r2SCAN molecular dynamics gives one impact of a neutral 75 eV Ar atom on bare Si(100) p(2x2) slab with tilted dimers (incident along the normal, on a line that passes 1.79 Å from Si at the top and 0.84 Å from Si 1.4 Å below the top, slab at 0 K) (remark: one trajectory, not a mean) a closest approach d<sub>min</sub> of the incident particle to any Si atom of 1.40 Å and a largest recoil energy imparted to any one silicon atom of the target of 20.29 eV.